Sr₈IrIn₂ (No. 12), 193Ir Mössbauer spectroscopy by DFT (r2SCAN) -> isomer shift (IS) at the Ir site relative to Ir metal 1.70 mm/s
K3Bi (P63cm) by hybrid DFT (HSE06) -> computed electronic band gap 0.53 eV